{"compound": "a-As₂Se₃", "system": "reaction Se-Se + H2 → Se-H + H-Se of one molecule with one Se-Se bond, at one 2.36 Å bond picked as typical, with the attacked Se bonded to 1 Se and 1 As, and the leaving Se to 1 Se and 1 As at an angle of 97° to the bond, in the product", "method": "r2SCAN+rVV10", "remark": "a learned potential made the glass", "net Bader charge of the selenium atom under attack [e]": -0.14, "AIM charge on the departing selenium atom [e]": -0.07, "Bader charge on the attacking H atom of the molecule [e]": -0.04, "net atomic charge of the transferred H from Bader analysis [e]": -0.07}